Compound; Space group; Case; Method; Result
Cd3Hg2S8Zn3; P3m1; -0.5% strain applied along the [0001] axis; r2SCAN meta-GGA; "cell parameter a 4.024 angstrom; cell length c 26.56 angstrom; calculated density 5.309 g cm⁻³; average nearest-neighbor distance ⟨dNN⟩ 2.434 angstrom; shortest Zn–X distance (X in the first shell) 2.317 angstrom; maximum distance from Zn to its first-shell neighbors 2.423 angstrom"
MgPb4S2Se3; R-3m; -; optB88-vdW; electron effective mass m* 0.24 m0
Cd3In; Pm-3m; (001) biaxial strain, ε = +0.8%; WC; calculated E_gap 0.00 eV
BaHfO6Pb2; F-43m; -; MACE-MPA-0 (machine-learned potential); enthalpy of formation -2.26 eV/atom